Computed values

crystal & space group & system & functional & remark & result \\
\hline
LiSnAs & R-3m & - & GGA-PBEsol & - & volume 21.7 Å³ per atom \\
Li2NaInCl6 & R3 & - & r²SCAN & - & density 2.743 g/cm³; mean distance to the nearest neighbour 2.524 Å; lattice constant a 6.514 Å; lattice constant c 18.01 Å; mean distance from the Na site to its 6 nearest neighbours 2.773 Å \\
BaPbLu4O8 & Amm2 & - & r2SCAN+rVV10 & - & formation energy -3.34 eV per atom \\
ScNb2B6 & P6/mmm & - & vdW-DF3-opt1 & doubtful: it includes the strain energy of another functional's geometry & formation energy -0.90 eV per atom \\
TiGeO4 & P2_1/c & - & PET-OMAD-S (machine-learned potential) & - & mean lattice thermal conductivity at 300 K 7.440 W/(m K); mean lattice thermal conductivity at 300 K with a single isotope of each element 7.496 W/(m K) \\
RhPtNiAl3 & P3m1 & (0001)-plane biaxial strain: -1.5% & GGA-PBEsol & - & density of states within about 0.2 eV of the Fermi level 0.510 states/eV per atom; Drude plasma energy (mean over directions) 6.208 eV; Drude plasma energy (in the basal plane) 6.163 eV; Drude plasma energy (along c) 6.296 eV; resistivity times mean free path, ρλ (mean over directions) 8.762 10⁻¹⁶ Ω m²; resistivity times mean free path, ρλ (in the basal plane) 8.962 10⁻¹⁶ Ω m² \\
Sn3InO & Pm-3m & -2% biaxial strain in the (001) plane & r²SCAN & without LO-TO splitting & highest zone-center phonon frequency 87 cm⁻¹ \\
Ba2GeO4 & I4/mmm & uniaxial strain ∥ [001]: +2%, transverse dimensions constant & GGA-PBEsol & without LO-TO splitting & highest zone-center phonon frequency 499 cm⁻¹ \\